Simulation summary

1. CuPt-ordered Ga₀.₅Al₀.₅As (112̄0), 10.2 Å slab: r2SCAN meta-GGA ionization potential 5.42 eV
2. CaMg2I6, sheet: DFT (PBE) ionization potential 6.24 eV